Within r2SCAN+rVV10, Pr2Cd3Sb4 in Pnma is found to have a ρ of 6.62 g/cm3, a decomposition energy (negative if stable) of 18 meV per atom and a density of states at the Fermi level of 0.07 per eV per atom.
CuRu2OI6 in P-1 was studied in r2SCAN+rVV10, where its atomic volume equals 29 Å^3/atom.
monoclinic In₂O₄Sn in C2/c was studied in r2SCAN+rVV10, where its calculated smallest direct gap equals 1.56 eV.
the orthorhombic manganous ferrite(130) surface in Cmcm was studied in r2SCAN+U, where its valence band maximum below the vacuum level equals 4.8 eV.